Calculated properties

formula	space group	system	functional	result	lab value
LaPdSn	F-43m	-	r²SCAN+rVV10	electronic DOS in a window of about ±0.2 eV centered on the Fermi energy 1.703 states/eV per atom; mean Fermi speed 1.936 10⁵ m/s	-
Rh	-	-	PBE+SOC	electronic DOS in a window of about ±0.2 eV centered on the Fermi energy 1.298 states/eV per atom; mean Fermi speed 5.985 10⁵ m/s	-
TaTiC2	R3m	-	LDA	electronic DOS in a window of about ±0.2 eV centered on the Fermi energy 0.356 states/eV per atom; mean Fermi speed 4.938 10⁵ m/s	-
WVTiGe6	P2	uniaxially strained by -2.4% along [010]	r2SCAN	electronic DOS in a window of about ±0.2 eV centered on the Fermi energy 0.428 states/eV per atom	-
Si3C2Ge	Imm2	uniaxially strained by -1.6% along [100]	revPBE	electronic DOS in a window of about ±0.2 eV centered on the Fermi energy 0.129 states/eV per atom	-
ZrTi2VSi4	Pmmm	at 12 GPa	r2SCAN	electronic DOS in a window of about ±0.2 eV centered on the Fermi energy 0.517 states/eV per atom	-
FeNi	R-3m	-	MS2	electronic DOS in a window of about ±0.2 eV centered on the Fermi energy 0.941 states/eV per atom; mean Fermi speed 3.558 10⁵ m/s; spin polarization near the Fermi level -68.23 %; max. atomic spin moment ms 2.744 μB	Fe0.5Ni0.5 (alloy, Fm-3m): ordered moment 2.6 μB (for Fe, neutron diffraction and magnetometry)
GaAlB2P4	Pmm2	-	PBE	electronic DOS in a window of about ±0.2 eV centered on the Fermi energy 0.290 states/eV per atom	-
R8 Sn	R-3	-	PBEsol	electronic DOS in a window of about ±0.2 eV centered on the Fermi energy 0.214 states/eV per atom	-
Nb2CSi	Pmmn	at 12 GPa	PBEsol	electronic DOS in a window of about ±0.2 eV centered on the Fermi energy 0.572 states/eV per atom	-
antiperovskite InLa3O	-	-	PBEsol	electronic DOS in a window of about ±0.2 eV centered on the Fermi energy 0.605 states/eV per atom; Hill-averaged shear modulus GH 40.33 GPa; Young's modulus (Voigt–Reuss–Hill average) 102.2 GPa; elastic stiffness constant C11 134.8 GPa; elastic stiffness constant C12 42.56 GPa; elastic stiffness constant C44 36.88 GPa	-
hcp Ta	P63/mmc	-	PBEsol	electronic DOS in a window of about ±0.2 eV centered on the Fermi energy 1.287 states/eV per atom	-
TiTaRu2	P4/mmm	+1.5% shear strain between [100] and [001]	PBE	electronic DOS in a window of about ±0.2 eV centered on the Fermi energy 0.775 states/eV per atom; mean Fermi speed 3.280 10⁵ m/s; strain-induced change in total energy 0.939 meV/atom; τ 1.324 GPa	-
VPtTe4	P2/m	-	PBE	electronic DOS in a window of about ±0.2 eV centered on the Fermi energy 0.572 states/eV per atom; spin polarization near the Fermi level 46.67 %; max. atomic spin moment ms 1.537 μB	-
L10 MnGa	P4/mmm	at 3 GPa	PBE	electronic DOS in a window of about ±0.2 eV centered on the Fermi energy 0.461 states/eV per atom; mean Fermi speed 5.302 10⁵ m/s; spin polarization near the Fermi level -26.56 %; max. atomic spin moment ms 2.432 μB	-
Sn2Cu3Ni3	R-3m	-	PBE	electronic DOS in a window of about ±0.2 eV centered on the Fermi energy 0.431 states/eV per atom	-
Ti3Hf2CN4	R-3m	-	r2SCAN	electronic DOS in a window of about ±0.2 eV centered on the Fermi energy 0.362 states/eV per atom	-
NbHfN2	P4/mmm	-	PBEsol	electronic DOS in a window of about ±0.2 eV centered on the Fermi energy 0.433 states/eV per atom; mean Fermi speed 8.347 10⁵ m/s	-
rock-salt HfN	Fm-3m	-	LDA	electronic DOS in a window of about ±0.2 eV centered on the Fermi energy 0.292 states/eV per atom; mean Fermi speed 11.31 10⁵ m/s	-
Sr2HfTaO6	I4/m	-	r²SCAN+rVV10	electronic DOS in a window of about ±0.2 eV centered on the Fermi energy 0.219 states/eV per atom	-
α-SnO	-	-2.25% biaxial strain parallel to (001)	LDA (VWN)	electronic DOS in a window of about ±0.2 eV centered on the Fermi energy 0.059 states/eV per atom	-
HgCdK2I6	P4/mmm	pressurized to 4.5 GPa	PBE	electronic DOS in a window of about ±0.2 eV centered on the Fermi energy 0.138 states/eV per atom	-
Ti2AgCu	P4mm	-	PBEsol	electronic DOS in a window of about ±0.2 eV centered on the Fermi energy 0.584 states/eV per atom; mean Fermi speed 3.738 10⁵ m/s	-
CaZn5	P6/mmm	-	WC	electronic DOS in a window of about ±0.2 eV centered on the Fermi energy 0.346 states/eV per atom	-